First-principles data

Formula; Case; Method; Remark; Result
amorphous Al2O3 with 7.2 OH groups/nm²; N atom (bonded to H and 2 C, and to Al of the surface) of intact adsorbed HNEt2, areal coverage of 0.90 per square nanometer; PBEsol ΔSCF on r2SCAN+rVV10 geometries; "one small patch, and a learned potential made the glass; the surface is metastable, as it has a lower form"; core-level N 1s binding energy (from the vacuum level of the adsorbate-free surface, calibrated to one measured line) 405.67 eV
heavily niobium-doped SnO2 (P42/mnm) with 3.12% tin-site substitution (8.6×10²⁰ cm⁻³); periodically repeated neutral dopants, lattice constants fixed at the undoped r2SCAN values, no SOC; TASK on r2SCAN geometries; "not checked against measurements; dopant states pin the Fermi level, so the carrier count is an estimate"; "Fermi level above the conduction band edge (undoped host with as many electrons in rigid bands) 0.488 eV; density of states at the Fermi level (undoped host with as many electrons in rigid bands) 7.9e+20 per eV per cm³"